First-principles data

PBEsol+D3(BJ) run on carbon in Fd-3m, substitutional Ga atom (Ga_C), 1 in 54 (remark: doubtful) finished: total spin moment per cell = 0.394 Bohr magnetons, largest single-site spin moment (m_max) = 0.048 Bohr magnetons
GGA-PBEsol run on CaAl2O4 in P21/m, C substituting for O (site 3 of 4), 6.25% C finished: total spin moment per cell = 2 Bohr magnetons, largest single-site spin moment (m_max) = 1.032 Bohr magnetons
LAK run on YVO4 in I41/amd, Pt substituting for V, 16.7% Pt finished: total spin moment per cell = 1 Bohr magnetons, largest single-site spin moment (m_max) = 0.466 Bohr magnetons
r²SCAN+D3(BJ) run on MgZn6O7 in R3m, neutral Zn vacancy (V_Zn) (site 3 of 6), 42-atom cell (remark: doubtful: the moment doesn't fit the electron count, so bands are partly filled on this k-mesh) finished: total spin moment per cell = 1.85 Bohr magnetons, largest single-site spin moment (m_max) = 0.379 Bohr magnetons